Simulation summary

We ran r2SCAN+rVV10 on one triplet O2 molecule in non-crystalline CaMgSi2O6 (static geometry at the minimum-energy site of one simulation cell, centre 2.03 Å from the closest atom of the guest-free glass, closest contact O···O = 2.62 Å) (remark: a learned potential made the glass; bonds of the glass change; the search can miss sites where the gas takes an electron or reacts) and found that its highest harmonic frequency of the guest (host atoms fixed) is 1580 cm⁻¹, its harmonic wavenumber ν̃ of the 2nd highest guest mode in a rigid glass matrix is 210 cm⁻¹, its 3rd highest harmonic frequency of the guest (host atoms fixed) is 180 cm⁻¹, its guest harm. vib. freq. (4th highest, glass fixed) is 170 cm⁻¹, its guest harm. vib. freq. (5th highest, glass fixed) is 160 cm⁻¹ and its guest harm. vib. freq. (6th highest, glass fixed) is 70 cm⁻¹.

We ran r2SCAN on HSE06 geometries on the aluminum-hydrogen pair (Al_Zr–H_i) in HZO (No. 7) (polar orthorhombic phase, alternating Hf/Zr (001) layers, charge state +1, S = 1/2, approximately C1 symmetry) (remark: a lower, rearranged state exists) and found that its integrated spin density summed over all Al sites is 0.00 electrons, its integrated spin density summed over all H sites is 0.00 electrons, its integrated spin density summed over all Hf sites is -0.01 electrons, its integrated spin density summed over all O sites is 1.03 electrons and its integrated spin density summed over all Zr sites is -0.02 electrons.

We ran r2SCAN+rVV10 on the Pt(111)/Pca2_1-Hf0.5Zr0.5O2(111)/Pt(111) junction in short circuit (6 cation planes thick, ordered alloy, fcc Pt strained to fit the film, abrupt single-domain model, polarization counted from cubic fluorite, polarized from bottom to top, with one O vacancy just under cation plane 2 from the bottom (by its place in the cubic fluorite), on a site that is fourfold in the bulk, one per 45 Å², neutral cell) (remark: not checked against measurements; an electrode reconstructed) and found that its distance of the closest zirconium atom from the vacancy site in the optimised geometry is 2.23 angstrom, its distance of the closest oxygen atom from the vacancy site in the optimised geometry is 1.79 angstrom and its distance of the closest hafnium atom from the vacancy site in the optimised geometry is 2.07 angstrom.

We ran r2SCAN on an O atom (bonded to 2 Ga and 1 Zn; 3.21 Å from the defect) at interstitial H (charge -1; as H on metal; nearest metals Zn at 1.6 Å, Zn at 1.8 Å, Ga at 2.8 Å, Zn at 2.9 Å and Zn at 2.9 Å) in amorphous Ga-Zn oxide (Ga:Zn = 1:1) (remark: such values missed their lab check; a learned potential made the glass; usually not the lowest form at this charge) and found that its ¹⁷O quadrupolar coupling constant C_Q is 4.52 MHz and its electric-field-gradient (EFG) asymmetry η is 0.39.

We ran r2SCAN on r2SCAN+rVV10 geometries on intact adsorbed SiMe2(NMe2)2 on hydroxylated (0001) slab of wurtzite ZnO (bridging OH: 5.6 nm⁻²) (surface coverage 0.92 nm⁻²) (remark: the slab has an unscreened polarization field; a bond of the surface opens) and found that its ΔE_vac (adsorbate-covered minus adsorbate-free surface) is 1.00 eV.

We ran r2SCAN+rVV10 on the (100) surface of Si0.5Ge0.5, reconstructed p(2×2) with buckled dimers and initially bare, after adsorbing 8.2 Cl per square nanometre (simulation cell with a 1.23 nm² cross-section parallel to the surface) (remark: a rebuilt layer, which a real surface needn't reach; one random arrangement of the alloy) and found that its mean net Bader charge before modification, lifted surface Si atoms bonded to 2 added Cl atoms is 0.12 e and its average Bader atomic charge after the modification, for lifted surface Si bonded to 2 of the added Cl is 1.59 e.

We ran rev-vdW-DF2 on r2SCAN+rVV10 geometries on the reaction Si-O + CH3OH → Si-OCH3 + H-O of one molecule with one Si-O bond in amorphous SiO2 (OH/Si = 1/6, modeled as Si36O75H6) (attack on Si bonded to 4 O, cleaving one typical 1.62 Å bond to O that bridges 2 Si at 128°) (remark: not checked against measurements; the glass is a bond-switching model) and found that its ΔE(free molecule + empty glass → pre-reaction complex) is 0.05 eV.

We ran PBEsol on anatase TiO2 with 1 In for Ti and 1 interstitial Li in 16 formula units (lowest arrangement found, stress-free, space group P1, the ideal anatase cell's axes a ≤ b, single domain at 0 K and fixed strain) (remark: the same calculation in r2SCAN+rVV10 missed its lab check; functionals disagree over twofold along one direction; functionals give different space groups; the cell is polar, so this may be a frozen ferroelectric's response) and found that its Tr(ε_static)/3 is 63.7, its zero-frequency relative permittivity along a is 69.1, its static dielectric constant along b is 93.7 and its static k value in the c direction is 28.3.

We ran r2SCAN molecular dynamics on one impact of a neutral 25 eV H atom on siloxane-terminated bare α-quartz SiO2(0001) (incident along the normal, aimed at a point 0.1 Å from the highest Si atom, on a line that passes 1.57 Å from O at the top and 1.51 Å from O 0.1 Å below the top, slab at 0 K, depths below the host's highest atom, negative above it) (remark: the pseudopotentials make the closest collision's repulsion too low; one trajectory, not a mean) and found that its slab KE at t = 0.1 fs is 0.00 eV, its slab KE at t = 1 fs is 0.00 eV, its slab KE at t = 2 fs is 0.00 eV, its slab KE at t = 2.9 fs is 0.01 eV, its slab KE at t = 4.1 fs is 0.79 eV and its slab KE at t = 4.6 fs is 1.95 eV.

We ran r2SCAN+rVV10 on the ligand transfer F* + GaCl3 → Cl* + GaFCl2, which hands Cl to a top Al atom (originally bonded to 3 O and 3 F) on fluorinated α-Al2O3(0001), with 15.3 F per nm² (1.37 nm² cell) and found that its ZPVE correction to the activation barrier from the adsorbed state is -0.01 eV, its ZPVE correction to the saddle-point energy relative to isolated reactants is 0.00 eV and its zero-point energy change upon adsorption prior to reaction is 0.01 eV.

When a NiAl(001)/PbTiO3(001)/NiAl(001) capacitor (P4mm film, Ni-terminated electrodes) under short-circuit boundary conditions (16 cation planes thick, ending in TiO2 below and PbO above, CsCl-type NiAl strained to fit the film, abrupt single-domain model, polarized away from the top interface, planes counted from the interface that the polarization points away from) is calculated with r2SCAN+rVV10 (remark: not checked against measurements), the out-of-plane polar cation–anion displacement in cation layer 13 is 0.27 angstrom, the out-of-plane polar cation–anion displacement in cation layer 14 is 0.20 angstrom, the out-of-plane polar cation–anion displacement in cation layer 15 is 0.24 angstrom and the out-of-plane polar cation–anion displacement in cation layer 16 is 0.13 angstrom.

We ran PBEsol on HSE06 geometries on a Ge dangling bond (backed by three Ge) (charge 0; spin moment 1 μB; 1.0 Å into the Ge from the interface; nearest its centre are Ge at 0.0 Å, Ge at 2.4 Å and Ge at 2.4 Å) in a stack of GeO2/Ge(111) (remark: atoms' shifts narrowly missed their lab check; one small model of the interface) and found that its initial-state contribution to the defect-induced Ge 2p binding-energy shift of an atom 0.0 Å from the defect's center is 0.05 eV, its defect-induced Ge 2p core-level binding energy shift (initial-state approximation, mean of 3 atoms at 2.4 Å from the defect centre) is 0.00 eV, its initial-state contribution to the defect-induced O 1s binding-energy shift of an atom 3.4 Å from the defect's center is 0.06 eV, its initial-state contribution to the defect-induced O 1s binding-energy shift of an atom 3.6 Å from the defect's center is 0.01 eV, its defect-induced Ge 2p core-level binding energy shift (initial-state approximation, mean of 2 atoms at 3.9 Å from the defect centre) is 0.00 eV and its defect-induced Ge 2p core-level binding energy shift (initial-state approximation, mean of 4 atoms at 4.0 Å from the defect centre) is 0.00 eV.